{"formula": "RhIn3", "sg": "P4_2/mnm", "xc": "r2SCAN", "nearest-neighbour bond length d(Rh–In) [Å]": 2.65}
{"formula": "YF3", "sg": "P-3c1", "case": "(10-10) surface, ending in F over YF, F and F, from the bulk band edges", "xc": "HSE06", "conduction band minimum below the vacuum level [eV]": -0.55}
{"formula": "MgGeN2", "sg": "I-42d", "case": "interstitial N", "xc": "HSE06", "(+1/+2) charge transition level above the VBM [eV]": 0.73, "(+1/+2) charge transition level below the CBM [eV]": 3.22, "(0/+1) charge transition level above the VBM [eV]": 1.67, "(0/+1) charge transition level below the CBM [eV]": 2.29, "(−1/0) charge transition level above the VBM [eV]": 2.76, "(−1/0) charge transition level below the CBM [eV]": 1.20}
{"formula": "corundum (alumina)", "case": "point defect Y_Al", "xc": "PBE0", "(0/+1) charge transition level above the VBM [eV]": 0.79}